Crystal; System; Functional; Remark; Bader charge of the attacked Nb [e]; Bader charge of the leaving O [e]
amorphous Nb2O5; reaction Nb-O + H2O → Nb-OH + H-O of one molecule with one Nb-O bond, at one 2 Å bond picked as typical, with the attacked Nb bonded to 6 O, and the leaving O to 2 Nb at an angle of 163° to the bond, before the molecule comes; r²SCAN+rVV10; a learned potential made the glass; 2.87; -1.13